DFT results

Formula, Symmetry, Method, Remark, net magnetization [μB/atom]
Mo2 Si3, I4/mmm, GGA-PBEsol, -, 0.0
Pb1 Sb2 Sn1 Te2, P3m1, r2SCAN+rVV10, -, 0.0
Hf1 Mo2 Ta1, Fm-3m, r²SCAN, -, 0.0
zinc orthosilicate (Zn₂SiO₄), I-42m, r²SCAN, -, 0.0
La3 Mg2 P2 Se2, R-3m, r2SCAN+rVV10, -, 0.0
I-copper tungsten selenide, -, r2SCAN+rVV10, -, 0.0
Mo3 Si3 Tc2, Ibam, r²SCAN, -, 0.0
As1 Cs1 Sb1, I-4, r2SCAN+rVV10, -, 0.0
ScInO3, R3c, r2SCANh, -, 0.0
Al1 Ba2 Bi1 O6, R-3m, r²SCAN, -, 0.0
Al2 La1 O6 Y1, Pmn2₁, HSE, -, 0.0
F6 Fe1 Ni2, Pbcn, r2SCAN+U, -, 0.0
B5 C2, C2, r2SCAN+rVV10, -, 0.0
C1 Ir1 V2, R-3m, r²SCAN, -, 0.0
TiW2O8, C2/c, r2SCANh, -, 0.0
Al1 O1 Y3, Pm-3m, r²SCAN, -, 0.0
Ga1 In7 Se8, R3m, r²SCAN, -, 0.0
Cu1 O1 Pd2 Ti3, Fd-3m, r²SCAN, -, 0.0
BiMnGaO5, P-1, r2SCAN+U, the magnetic order is undecided, 0.4
Se3 Sr1, P4/n, r2SCAN+rVV10, -, 0.0
F6 Li2 Mg1 Sr1, R3, r²SCAN, -, 0.0
skutterudite Ge₃Ir₂Se₃, -, r2SCAN+rVV10, -, 0.0
Al1 Mg2 Na1 Se4, Pmn2₁, r²SCAN, -, 0.0
Br3 Cl11 Cs2 W6, P31c, r²SCAN, -, 0.0
Bi3 In1 Pt4, P-6m2, r²SCAN, -, 0.0
B1 P3 V4, P6₃/mmc, r²SCAN, -, 0.0
B3 Bi1 C3 Pt1 Y2, R3, r²SCAN, -, 0.0
TaON, I41md, r²SCAN, -, 0.0
Ac1 Al2 Mg2, I4/mmm, GGA-PBEsol, -, 0.0
S2 Sc3 Se2, C2/m, r²SCAN, -, 0.0
As1 Ge1 Th1 Y1, R3m, r2SCAN+rVV10, -, 0.0
As1 Ga1 Mg2 Se4 Zn2, R3m, r²SCAN, -, 0.0